Computed values

We ran r2SCAN on cubic K2SnCl6 (space group Fm-3m) (+1% biaxial strain in the (001) plane) and found that its calculated energy band gap is 2.97 eV.
We ran r2SCAN on TiAu6Zn (space group No. 123) (remark: doubtful: it relaxed to a cell whose proportions differ from the given one's by over 8%) and found that its V/N is 17.1 Å³/atom.